DFT results

| Formula | Space group | Case | Functional | Remark | Result |
|---|---|---|---|---|---|
| CuGa2AsS2 | I-4m2 | +1% uniaxial strain along [100] | PBEsol | without LO-TO splitting | top zone-centre optical mode 341 1/cm |
| tetragonal MgY2ScO | P4/mmm | - | SevenNet-0 (machine-learned potential) | - | volume per atom 21 Å³ per atom |
| SnCl3 | C2/m | - | PBEsol+D3 | without LO-TO splitting | top zone-centre optical mode 369 1/cm |
| orthorhombic MgHfAg4 | Cmmm | at 6 gigapascals | SevenNet-l3i5 (machine-learned potential) | - | volume per atom 18 Å³ per atom |